Computed values

We ran DFT-PBEsol on interstitial C at the 1/2⟨111⟩ edge dislocation in Nb [Im-3m] (Burgers vector 1/2⟨111⟩, line along ⟨112⟩, glide plane (110), one defect per 8.0 Å of line) and found that its d_NN(C) in the bulk is 2.06 Å and its Löwdin partial charge of C in bulk material is -0.65 e.

We ran DFT-r2SCAN on C on Si's site at the C core of the Frank partial of vacancy type in SiC [P63mc] (4H polytype, Burgers vector 1/4[0001], line along ⟨11-20⟩, fault plane (0001), lowest core structure found, one defect per 12.3 Å of line) and found that its shortest interatomic distance from C in the bulk crystal (charge state 0) is 1.67 Å, its Lowdin charge of C, bulk defect in charge state 0 is 0.11 e and its relaxation volume in the bulk, charge state 0 is -9.8 Å3.

We ran DFT-r2SCAN on carbon on the indium sublattice at the P-core 90° Shockley partial dislocation in cubic InP (indium phosphide) [#216] (Burgers vector 1/6⟨112⟩, line along ⟨110⟩, glide plane (111), core structure: glide set, with the double-period reconstruction, one defect per 16.7 Å of line) and found that its nearest-neighbor distance of C at the dislocation core, charge state 0 is 1.83 Å, its net atomic charge of C at the dislocation core from Löwdin population analysis, charge state 0 is -0.53 e, its Hirshfeld μ(C), core site, charge state 0 is 0.38 μ_B, its distance of the lowest-energy site from the dislocation core centre, charge state 0 is 2.5 Å and its percentage excess in Voronoi volume, in the pristine core, at its preferred site in charge state 0 is -0.1 %.